Calculated properties

[VO(C6H5O2)2(H2O)2]+ (solvent: water), distorted octahedral, singlet, ligand bound by 2 phenolic O and 1 phenolic OH, protonated at coordinated phenolic O and phenolic O; ligand, in any protonation state: catecholate by ωB97M-V/SMD//B3LYP-D4 with no outer waters → lowest Wiberg bond order from V to the ligand's phenolic O 0.87, highest Wiberg bond order from V to the ligand's phenolic O 0.90, Wiberg bond order from V to the ligand's phenolic OH 0.13, Wiberg bond order from V to oxo 2.14, lowest Wiberg bond order from V to water 0.31, highest Wiberg bond order from V to water 0.35